DFT results

rev-vdW-DF2 gives the decomposition of Al(CH3)3* to Al(CH3)2* + CH3* on Al-terminated Al3Ti(110) with an overlayer of 17.1 Al atoms nm⁻² (surface cell area 1.4 nm²) (remark: the surface itself rearranges) a transition-state Al–C bond length for the bond being broken of 2.96 Å, a magnitude of the TS imaginary frequency with the slab atoms held fixed of 49 1/cm, a net Bader charge of the adsorbate at the transition state of -0.29 e and an E_ZPE(TS) − E_ZPE(IS) of -0.02 eV. r²SCAN ΔSCF predicts that an In atom (neighbours O at 2.05, 2.17, 2.20, 2.22 and 2.26 Å; nearest metal Zn at 3.29 Å; 2.57 Å from the defect) at interstitial H (charge +1; as a hydroxyl; nearest metals In at 2.5 Å, In at 2.6 Å, Ga at 2.6 Å, Zn at 2.7 Å and In at 2.7 Å) in a-InGaZnO (In:Ga:Zn = 2:1:3) (remark: not checked against measurements; a learned potential made the glass; without the cell's charged background, about 0.2 eV higher per unit of positive charge) has an In 3d core-level binding energy shift relative to the In average in the defect-free film of 0.34 eV. DD-RSH-CAM predicts that the Ba_Hf defect in zircon-type HfSiO4 (remark: this charge state isn't settled) has a distance between Ba and its nearest neighbor O in the -2 charge state of 2.38 Å and an off-center distance of the Ba dopant, charge state -2 of 0.01 Å. RPBE predicts that a Ge dangling bond bonded to two Si atoms and one Ge atom near the interface between SiO2 and fully relaxed Si0.25Ge0.75(001) (1.4 Å into the Si0.25Ge0.75 from interface 1, total charge 0, reaction: Ge• + HF → Ge-F + H) (remark: one path at one site in one model; not checked against measurements) has a reaction energy from isolated reactants to isolated products of 1.67 eV.